Calculated properties

Q: What does RPBE//rev-vdW-DF2 give for MoBr4 on Si-terminated tetragonal MoSi2(112) with 7.3 preadsorbed H atoms per nm² (1.24 nm² cell) (remark: the same calculation in rev-vdW-DF2 missed its lab check on clean surfaces; the surface itself rearranges; the layer rearranges into a higher form than its reference, and a lower one may exist)?
A: The energy of adsorption (negative = exothermic) is 0.06 eV.

Task: estimate the PBEsol on r2SCAN geometries result for Mg on Hf's site (3.0 Å into the orthorhombic Hf0.5Zr0.5O2 from the electrode's outer plane that the polarization points towards; nearest its centre are Mg at 0.0 Å, O at 2.0 Å and O at 2.1 Å) in a stack of TiN(111)/o-Hf0.5Zr0.5O2/TiN(111) capacitor with 5.6 excess O atoms/nm² (remark: atoms' shifts narrowly missed their lab check; one small model of the interface; the oxide has a head-to-head domain wall).
Answer: initial-state Ti 2p XPS shift produced by the defect at a single atomic site 3.1 Å from its center 0.18 eV, initial-state Zr 3d XPS shift produced by the defect at a single atomic site 3.1 Å from its center -0.36 eV, defect-induced ΔE_B(Zr 3d) (initial state, one atom 3.2 Å from the defect center, lower of 2 distinct values there) -0.38 eV, defect-induced ΔE_B(Zr 3d) (initial state, one atom 3.2 Å from the defect center, higher of 2 distinct values there) -0.25 eV, initial-state Hf 4f XPS shift produced by the defect at a single atomic site 3.4 Å from its center -0.16 eV and initial-state Zr 3d XPS shift produced by the defect at a single atomic site 3.4 Å from its center -0.18 eV

Q: What does LAK ΔSCF on r2SCAN geometries give for an O atom (neighbours Ga at 2.04 Å (which has 5 O), In at 2.15 Å (6 O), In at 2.18 Å (6 O), In at 2.22 Å (6 O)) in a-In-Ga-O (cation ratio In:Ga = 3:1) (defect-free, quenched sample 5) (remark: not checked against measurements; a learned potential made the glass)?
A: The oxygen 1s core-level binding energy minus its mean value in the film without defects is 0.22 eV.

Q: What does r2SCAN on r2SCAN+rVV10 geometries give for intact adsorbed H2O2 on SiO2(101) (α-cristobalite, OSiMe3: 2.4 nm⁻², OH: 2.4 nm⁻²) (coverage 0.61 per nm²) (remark: one of several forms of this termination; at best metastable, as a reacted form is lower)?
A: The adsorbate-induced vacuum level shift relative to the adsorbate-free surface is 0.16 eV.

Task: estimate the RPBE result for Th substituting for Ir at the Σ5 (310)[001] symmetric tilt grain boundary in fcc Ir (one Th atom per 0.23 nm² of boundary, pulled along its normal at 0 K with the lateral lattice held, 44-site bicrystal 3.9 Å across at its narrowest with boundaries 14 Å apart) (remark: not checked against measurements).
Answer: relative change in ideal tensile strength, (σ_max − σ_max(clean GB))/σ_max(clean GB) -21.8 %

Q: What does r2SCAN ΔSCF give for Be on Al's site next to interstitial H in zinc-blende AlAs in F-43m (charge 0, atom: Be with 3 As at 2.23 Å, part of the defect) (remark: such values missed their lab check, which had only other elements; one k-point can split like atoms by about 0.3 eV; less sure, as charge may have moved towards the hole)?
A: The ΔE_B(Be 1s) relative to Be_Al (q = -1) is 0.78 eV.

Q: What does r2SCAN-D4//ωB97X-D3(BJ) give for the reactant complex of the gas-phase ligand exchange Ti(N(CH3)2)3Cp + AlCl3 → Ti(N(CH3)2)2CpCl + Al(N(CH3)2)Cl2 (singlet) (remark: not checked against measurements)?
A: The enthalpy at 298 K with respect to the infinitely separated reactants is -165.9 kJ/mol.

Q: What does HSE06 on r2SCAN geometries give for an O atom (bonded to 3 In and 1 Zn; 3.81 Å from the defect) at interstitial H (charge -1; as a hydroxyl; nearest metals In at 2.4 Å, In at 2.7 Å, In at 2.7 Å, In at 3.3 Å and In at 3.4 Å) in a-In-Zn-O (cation ratio In:Zn = 2:1) (remark: such values missed their lab check; a learned potential made the glass; it may ionize in a larger cell; metals trap two of the electrons, and in HSE06 such forms are almost never as stable as charge +1)?
A: The ¹⁷O quadrupole coupling C_Q (eQV_zz/h) is -2.26 MHz.

Q: What does hybrid DFT (HSE06) give for Zn diffusing interstitially in cubic Y2O3 (path: the lowest for long-range travel, charge +2) (remark: not checked against measurements)?
A: The ΔP_min, lowest principal value of the transition-state elastic dipole tensor less the orientational average of the ground-state one (P > 0 for expansion) is -10.0 eV, the intermediate principal value of the saddle-point elastic dipole tensor relative to the orientation-averaged ground state (positive = expansive) is -0.2 eV and the highest principal value of the activation elastic dipole tensor (saddle point minus orientation-averaged ground state, positive for expansion) is 1.4 eV.

Q: What does optB88-vdW//rev-vdW-DF2 give for the reaction ZrI4* + SiI3* → ZrI3* + SiI4* on Si-terminated ZrSi2(021) (axes c < a < b) (remark: this method puts whole depositions too far uphill)?
A: The energy of reaction with all species adsorbed separately is 0.33 eV.

Q: What does G0W0@ωB97X-D3(BJ)//ωB97X-D3(BJ) give for gaseous InMe2(vinyl) (name: dimethyl(vinyl)indium)?
A: The vertical ionization energy from occupied level 1 (counted from the HOMO, degenerate levels as one) is 9.4 eV.

Task: estimate the hybrid DFT (HSE06) result for N_O near the a-Al2O3/a-InGaZnO4 interface (0.4 Å into the amorphous Al2O3 from interface 2, at a site bonded to 2 Al + 2 In) (remark: one site in one model; includes a wider rearrangement of the stack; an unsure charge correction; this method missed its lab check; includes rebonding).
Answer: total mass-weighted displacement, +4/+2 14.1 amu^½ Å